Calculated properties

| Compound | Space group | System | Functional | Remark | Result |
|---|---|---|---|---|---|
| orthorhombic Co2Fe2NiPt | No. 38 | under biaxial strain of -1% in the (001) plane | MACE-MPA-0 (machine-learned potential) | - | energy relative to the unstrained cell 0.658 meV/atom; mean in-plane stress, positive in tension -0.820 GPa |
| monoclinic Bi2Sb2Se3Te3 | No. 8 | strained +1.12% in shear between [001] and [010] | PBE+D4 | - | energy relative to the unstrained cell 0.348 meV/atom; shear stress 0.326 GPa |
| tetragonal AlGaP2 | No. 115 | under biaxial strain of +1% in the (001) plane | RPBE | - | energy relative to the unstrained cell 1.682 meV/atom; mean in-plane stress, positive in tension 1.234 GPa |
| orthorhombic GeSi3 | No. 42 | -1.5% strain along the [001] axis, no transverse cell relaxation | GFN1-xTB (tight binding) | - | energy relative to the unstrained cell 1.878 meV/atom; uniaxial stress, positive in tension -1.699 GPa |
| GaAlNP | P3m1 | +2% biaxial strain in the (0001) plane, other dimensions held | PET-OMAD-S+D3(BJ) (machine-learned potential) | - | energy relative to the unstrained cell 9.312 meV/atom; mean in-plane stress, positive in tension 4.933 GPa |
| orthorhombic C2Ge2Si3Sn | No. 25 | (001)-plane biaxial strain: +2.4%, cell clamped out of plane | MACE-MPA-0 (machine-learned potential) | doubtful: it relaxed to a cell whose proportions differ from the given one's by over 8% | energy relative to the unstrained cell 11.94 meV/atom; mean in-plane stress, positive in tension 4.464 GPa |
| W4Cr | R-3m | -1% biaxial strain in the (11-20) plane | PET-OMat-S (machine-learned potential) | - | energy relative to the unstrained cell 4.622 meV/atom; mean in-plane stress, positive in tension -4.926 GPa |
| hexagonal LiBr (lithium bromide) | No. 194 | under biaxial strain of -1% in the (10-10) plane | DFT (PBE) | - | energy relative to the unstrained cell 0.789 meV/atom; mean in-plane stress, positive in tension -0.563 GPa |
| cubic BeCo2Ti | No. 225 | (110)-plane biaxial strain: +2.25%, cell clamped out of plane | PET-OMat-S (machine-learned potential) | - | energy relative to the unstrained cell 14.04 meV/atom; mean in-plane stress, positive in tension 8.691 GPa |
| ClCuTe2 | - | two-dimensional (2D) nanosheet, +1.2% in-plane biaxial strain | PET-MAD-S 1.6+D3(BJ) (machine-learned potential) | - | energy relative to the unstrained cell 1.172 meV/atom; mean in-plane stress, positive in tension 0.299 N/m |
| orthorhombic GeSi | No. 51 | (100)-plane biaxial strain: +2.4%, cell clamped out of plane | MACE-MPA-0 (machine-learned potential) | - | energy relative to the unstrained cell 13.65 meV/atom; mean in-plane stress, positive in tension 3.941 GPa |
| w-boron nitride | No. 186 | under biaxial strain of +2% in the (0001) plane | PBE+D3(BJ) | - | energy relative to the unstrained cell 14.94 meV/atom; mean in-plane stress, positive in tension 19.45 GPa |
| trigonal AlAs2Ga | No. 156 | under biaxial strain of -2.4% in the (0001) plane | DFT (PBEsol) | - | energy relative to the unstrained cell 14.17 meV/atom; mean in-plane stress, positive in tension -4.230 GPa |
| MnCoNi2 | Pmmm | -2% uniaxial strain along [100] | SevenNet-l3i5 (machine-learned potential) | - | energy relative to the unstrained cell 3.351 meV/atom; uniaxial stress, positive in tension -4.974 GPa |
| monoclinic GeN8Si2Sn3 | No. 6 | (100)-plane biaxial strain: +2%, cell clamped out of plane | DFT (PBE) | - | energy relative to the unstrained cell 9.798 meV/atom; mean in-plane stress, positive in tension 5.787 GPa |
| trigonal Fe2Ni | No. 164 | (10-10)-plane biaxial strain: +1.5%, cell clamped out of plane | PET-OMat-S (machine-learned potential) | - | energy relative to the unstrained cell 6.117 meV/atom; mean in-plane stress, positive in tension 5.482 GPa |
| cubic C5Si3 | No. 215 | (001)-plane biaxial strain: -2.25%, cell clamped out of plane | GFN1-xTB (tight binding) | - | energy relative to the unstrained cell 18.76 meV/atom; mean in-plane stress, positive in tension -14.49 GPa |
| monoclinic B4C4CuLi3 | No. 10 | +1.5% [001] uniaxial strain | DFT (PBEsol) | - | energy relative to the unstrained cell -0.010 meV/atom; uniaxial stress, positive in tension 0.382 GPa |
| orthorhombic ClP2SrTa | No. 46 | under biaxial strain of +1.2% in the (001) plane | DFT (PBEsol) | - | energy relative to the unstrained cell 2.430 meV/atom; mean in-plane stress, positive in tension 1.463 GPa |
| monoclinic NbRu2Si2Zr | No. 6 | +2% [100] uniaxial strain | PET-MAD-S 1.6 (machine-learned potential) | - | energy relative to the unstrained cell 4.557 meV/atom; uniaxial stress, positive in tension 4.784 GPa |
| CuAu-ordered Ga2AsSb | P-4m2 | +1% biaxial strain in the (001) plane | PBE+D3(BJ) | - | energy relative to the unstrained cell 1.495 meV/atom; mean in-plane stress, positive in tension 0.879 GPa |
| tetragonal Pb2SSe | No. 129 | strained +1.5% in shear between [100] and [001] | DFT-LDA | - | energy relative to the unstrained cell 0.248 meV/atom; shear stress 0.212 GPa |
| trigonal Ge3Sn | No. 156 | strained +4.5% in shear between [1-100] and [11-20] | GFN1-xTB (tight binding) | - | energy relative to the unstrained cell 3.560 meV/atom; shear stress 0.984 GPa |
| monoclinic Ni2PdPt | No. 12 | +2% [100] uniaxial strain | SevenNet-l3i5 (machine-learned potential) | - | energy relative to the unstrained cell 3.522 meV/atom; uniaxial stress, positive in tension 4.125 GPa |
| rhombohedral CuGaO2 (copper gallium oxide) | No. 160 | under biaxial strain of +2.4% in the (10-10) plane | SevenNet-l3i5 (machine-learned potential) | - | energy relative to the unstrained cell 4.593 meV/atom; mean in-plane stress, positive in tension 2.498 GPa |
| monoclinic Si (silicon) | No. 12 | under biaxial strain of +1.6% in the (001) plane | GFN1-xTB (tight binding) | - | energy relative to the unstrained cell 4.379 meV/atom; mean in-plane stress, positive in tension 1.874 GPa |
| rhombohedral ZnSiO3 (zinc metasilicate) | No. 155 | +3.6% [0001] uniaxial strain | DFT-LDA | - | energy relative to the unstrained cell 13.77 meV/atom; uniaxial stress, positive in tension 14.10 GPa |
| CdCrMnO4 | C2/c | +1.8% shear strain between [100] and [010] | PET-OMat-S (machine-learned potential) | - | energy relative to the unstrained cell 0.960 meV/atom; shear stress 1.378 GPa |
| tetragonal BaSe3 (barium triselenide) | No. 113 | -3% [100] uniaxial strain | DFT-LDA | - | energy relative to the unstrained cell 3.404 meV/atom; uniaxial stress, positive in tension -1.346 GPa |
| monoclinic TiSiO4 (titanium orthosilicate) | No. 5 | under biaxial strain of +1% in the (001) plane | rigid-ion Morse (force field) | - | energy relative to the unstrained cell 2.411 meV/atom; mean in-plane stress, positive in tension 1.931 GPa |
| orthorhombic Bi2WO6 (BWO) | No. 64 | +2% [001] uniaxial strain | DFT (PBEsol) | - | energy relative to the unstrained cell 3.305 meV/atom; uniaxial stress, positive in tension 4.118 GPa |
| trigonal Ge7Sn | No. 156 | (0001)-plane biaxial strain: +3%, cell clamped out of plane | SevenNet-0 (machine-learned potential) | - | energy relative to the unstrained cell 11.63 meV/atom; mean in-plane stress, positive in tension 2.374 GPa |